Task: estimate the PBEsol result for Sr$_{6}$GaN$_{5}$ in P6$_{3}$/mcm ((0001) biaxial strain, ε$_{∥}$ = +3%, ε$_{⊥}$ = 0).
Answer: mean distance to the closest neighbouring atom 2.378 Å, minimum first-shell coordination distance d$_{min}$ of Sr 2.608 Å and largest Sr–ligand distance in the first coordination shell 2.659 Å

Q: What does PBEsol give for Cs$_{2}$AgTaS$_{4}$ in Fddd (+3% [100] uniaxial strain, lateral dimensions fixed)?
A: The mean distance to the closest neighbouring atom is 2.646 Å, the minimum first-shell coordination distance d$_{min}$ of S is 2.289 Å and the largest S–ligand distance in the first coordination shell is 2.543 Å.

Task: estimate the PBE result for hcp Cu (+3% [11$\bar{2}$0] uniaxial strain, lateral dimensions fixed).
Answer: mean distance to the closest neighbouring atom 2.579 Å, minimum first-shell coordination distance d$_{min}$ of Cu 2.579 Å and largest Cu–ligand distance in the first coordination shell 2.648 Å

Task: estimate the PBE result for Al$_{3}$PAs$_{2}$ in P3m1 (with the lattice vectors of Ga$_{3}$PAs$_{2}$).
Answer: mean distance to the closest neighbouring atom 2.434 Å and mean bond length between the Al site and its 4 nearest neighbours 2.453 Å

Q: What does PBE give for alpha-MoB$_{2}$ in P6/mmm (with the lattice vectors of TaB$_{2}$)?
A: The mean distance to the closest neighbouring atom is 2.007 Å and the mean bond length between the Mo site and its 12 nearest neighbours is 2.444 Å.

Task: estimate the PBEsol result for ordered Ge$_{1.5}$Si$_{1.5}$N$_{4}$ in Pm ((100) biaxial strain, ε$_{∥}$ = +1.5%, ε$_{⊥}$ = 0).
Answer: mean distance to the closest neighbouring atom 1.779 Å, minimum first-shell coordination distance d$_{min}$ of Ge 1.831 Å and largest Ge–ligand distance in the first coordination shell 1.888 Å

Task: estimate the r²SCAN result for LaPd$_{5}$ in P6/mmm ((0001) biaxial strain, ε$_{∥}$ = +3%, ε$_{⊥}$ = 0).
Answer: mean distance to the closest neighbouring atom 2.817 Å, minimum first-shell coordination distance d$_{min}$ of Pd 2.745 Å and largest Pd–ligand distance in the first coordination shell 2.754 Å

Q: What does PBE give for a two-dimensional crystal of ordered Hf$_{0.5}$Ti$_{0.5}$SeTe?
A: The mean distance to the closest neighbouring atom is 2.669 Å, the vertical height h between the lowest and highest atoms is 3.359 Å, the lattice constant a is 3.755 Å, the length of lattice vector b is 6.525 Å and the mean bond length between the Ti site and its 6 nearest neighbours is 2.701 Å.

Task: estimate the PBE result for AgAlSSe in Cc ((010) biaxial strain, ε$_{∥}$ = +1.5%, ε$_{⊥}$ = 0).
Answer: mean distance to the closest neighbouring atom 2.406 Å, minimum first-shell coordination distance d$_{min}$ of Ag 2.587 Å and largest Ag–ligand distance in the first coordination shell 2.717 Å

Q: What does PBE give for BeCd2ZnSe4 in Pm (+1.5% biaxial strain in the (100) plane, other dimensions held)?
A: The mean distance to the closest neighbouring atom is 2.436 Å, the minimum first-shell coordination distance d$_{min}$ of Cd is 2.626 Å and the largest Cd–ligand distance in the first coordination shell is 2.671 Å.

Q: What does PBEsol give for MnO2 in P42/mnm (on the lattice of ReO2)?
A: The mean distance to the closest neighbouring atom is 1.866 Å and the mean bond length between the Mn site and its 6 nearest neighbours is 1.968 Å.

Task: estimate the r²SCAN result for Ga$_{3}$As$_{2}$Sb in Cm (with the lattice vectors of In$_{3}$As$_{2}$Sb).
Answer: mean distance to the closest neighbouring atom 2.664 Å and mean bond length between the Ga site and its 4 nearest neighbours 2.712 Å

Q: What does PBEsol give for ordered In$_{0.5}$Ga$_{0.5}$AlO$_{3}$ in R3 ((0001) biaxial strain, ε$_{∥}$ = -3.6%, ε$_{⊥}$ = 0)?
A: The mean distance to the closest neighbouring atom is 1.862 Å, the minimum first-shell coordination distance d$_{min}$ of Al is 1.827 Å and the largest Al–ligand distance in the first coordination shell is 1.933 Å.

Task: estimate the r²SCAN result for K2AgSbBr6 in Fm-3m (on the lattice of K2AgSbCl6).
Answer: mean distance to the closest neighbouring atom 2.843 Å and mean bond length between the Br site and its 2 nearest neighbours 2.644 Å

Q: What does PBE give for CuAgBrI in R3m (with the lattice vectors of NaAgBrI)?
A: The mean distance to the closest neighbouring atom is 2.702 Å and the mean bond length between the Cu site and its 6 nearest neighbours is 2.734 Å.

Task: estimate the PBEsol result for MoAl$_{4}$ in Immm (with the lattice vectors of MoGa$_{4}$).
Answer: mean distance to the closest neighbouring atom 2.428 Å and mean bond length between the Al site and its 7 nearest neighbours 2.591 Å

Task: estimate the PBEsol result for NiO in P4$_{2}$/mmc (with the lattice vectors of PdO).
Answer: mean distance to the closest neighbouring atom 2.021 Å and mean bond length between the Ni site and its 4 nearest neighbours 2.021 Å

Q: What does PBEsol give for In$_{2}$GaP$_{3}$ in Imm2 (+1.6% [010] uniaxial strain, lateral dimensions fixed)?
A: The mean distance to the closest neighbouring atom is 2.433 Å, the minimum first-shell coordination distance d$_{min}$ of In is 2.537 Å and the largest In–ligand distance in the first coordination shell is 2.562 Å.

Q: What does PBEsol give for ordered In$_{0.2}$Al$_{0.8}$As$_{0.6}$Sb$_{0.4}$ in R3m (with the lattice vectors of GaAl$_{4}$As$_{3}$Sb$_{2}$)?
A: The mean distance to the closest neighbouring atom is 2.505 Å and the mean bond length between the In site and its 4 nearest neighbours is 2.582 Å.

Q: What does PBE give for Nb3Pb in Pm-3n (on the lattice of Nb3Al)?
A: The mean distance to the closest neighbouring atom is 2.674 Å and the mean bond length between the Pb site and its 12 nearest neighbours is 2.904 Å.

Q: What does PBEsol give for CoFe$_{2}$O$_{4}$ in Fd$\bar{3}$m ((001) biaxial strain, ε$_{∥}$ = +1.5%, ε$_{⊥}$ = 0)?
A: The mean distance to the closest neighbouring atom is 1.918 Å, the minimum first-shell coordination distance d$_{min}$ of Co is 1.912 Å and the largest Co–ligand distance in the first coordination shell is 1.912 Å.

Task: estimate the PBEsol result for a two-dimensional crystal of SnSb$_{2}$S$_{2}$Te$_{2}$ (strained +1% along both in-plane axes).
Answer: mean distance to the closest neighbouring atom 2.866 Å, vertical height h between the lowest and highest atoms 9.910 Å, minimum first-shell coordination distance d$_{min}$ of Te 2.915 Å and largest Te–ligand distance in the first coordination shell 2.961 Å

Task: estimate the PBE result for Hf2CSi in R-3m (+3.38% shear strain between [11-20] and [0001]).
Answer: mean distance to the closest neighbouring atom 2.394 Å, minimum first-shell coordination distance d$_{min}$ of C 2.278 Å and largest C–ligand distance in the first coordination shell 2.289 Å

Q: What does PBEsol give for AgInBi in Imm2 (on the lattice of AgInSn)?
A: The mean distance to the closest neighbouring atom is 2.979 Å and the mean bond length between the Bi site and its 12 nearest neighbours is 3.232 Å.